- Cs$_{5}$HBr$_{3}$F (Cm): PBEsol+D3(BJ) formation energy -2.0 eV/atom
- TiNbIn (I4mm): HSE formation energy -0.1 eV/atom
- LaFe$_{2}$In$_{2}$B (P4/mmm): PET-OMat-S (machine-learned potential) formation energy -0.1 eV/atom
- Bi$_{4}$SeTe$_{5}$ (C2/m): r2SCAN+D4 formation energy -0.3 eV/atom
- Zr$_{8}$CoNi$_{3}$ (P422): PET-OMat-S (machine-learned potential) formation energy -0.3 eV/atom
- MgCd$_{3}$Zn$_{2}$Se$_{6}$ (P3m1): r²SCAN formation energy -0.9 eV/atom
- Ba2NiZn (R3m): DFT-LDA formation energy -0.1 eV/atom
- HfS (hafnium monosulfide) (P6$_{3}$mc): HSE (remark: doubtful: it includes the strain energy of another functional's geometry) formation energy -1.1 eV/atom
- YCuAs (P$\bar{6}$m2): PET-OMat-S (machine-learned potential) formation energy -0.9 eV/atom
- HfPtGe2 (P4/nmm): HSE formation energy -0.6 eV/atom
- Ca$_{2}$CdIn (P4/mmm): GGA-PBEsol formation energy -0.4 eV/atom
- TlCdFI$_{2}$ (P2$_{1}$/m): SevenNet-0 (machine-learned potential) (remark: doubtful: it includes the strain energy of another functional's geometry) formation energy -1.1 eV/atom
- TlAsSe2 (R3m): MACE-MPA-0 (machine-learned potential) formation energy -0.2 eV/atom
- WV$_{2}$TaC$_{4}$ (R3m): BLYP (remark: doubtful: it includes the strain energy of another functional's geometry) formation energy -0.3 eV/atom
- MgCd$_{3}$SeTe$_{3}$ (Amm2): BEEF-vdW formation energy -0.6 eV/atom
- NaLi$_{3}$H$_{4}$Se$_{4}$ (C2): r²SCAN formation energy -0.7 eV/atom
- Ga$_{4}$AlInN$_{4}$SbP (Cm): HSE formation energy -0.2 eV/atom
- Y$_{3}$SeP$_{2}$ (Immm): r²SCAN formation energy -2.0 eV/atom
- SrBiF$_{5}$ (C2/c): DFT-LDA (remark: doubtful: it includes the strain energy of another functional's geometry) formation energy -3.3 eV/atom
- Sn$_{2}$Ge$_{3}$Se$_{2}$Te$_{3}$ (R3m): GGA-PBEsol formation energy -0.2 eV/atom
- Hg2Cd4SeTe5 (P3m1): DFT-LDA formation energy -0.2 eV/atom
- Ni4Sn5Ge3 (P-43m): MACE-MPA-0 (machine-learned potential) formation energy -0.1 eV/atom
- CdIn$_{2}$S$_{4}$ (cadmium indium sulfide) (P$\bar{4}$2m): HSE formation energy -0.7 eV/atom
- Al$_{5}$P$_{3}$Sb$_{2}$ (R3m): DFT-LDA formation energy -0.4 eV/atom